{"compound": "4H-SiC", "space_group": "P63mc", "system": "P on Si's site next to Ti on Si's site, 4H polytype, charge +1, C1 symmetry, atom: the defect's P, with 4 C as neighbours", "method": "RPBE at r2SCAN's lattice", "single-atom (Einstein) wavenumber (stiffest axis, with all other atoms held) [cm-1]": 525}